Calculated properties

r²SCAN predicts that Au5Cd8O2 (I4/mmm) has a ρ_calc of 12.01 g/cm³, an energy relative to competing phases of 59 meV per atom, a cohesive energy of 2.52 eV per atom and a N(EF) of 0.20 per eV per atom. r²SCAN predicts that Mg11Cu8Sn5Sb6 (C2) (wavelength: 555, thickness: 10) has a smallest principal value of ħω_p of 2.88 eV and a ratio of the second-largest to the largest principal plasma energy of 0.89. PBE gives BaAgH (Cmcm) (compare: mixture) a PBE band gap of 0.00 eV. HSE06+D3 gives CdS (R3m) a theoretical electronic band gap of 2.10 eV. When CdS (hexagonal, P63mc) is measured, the band gap is 2.42 eV.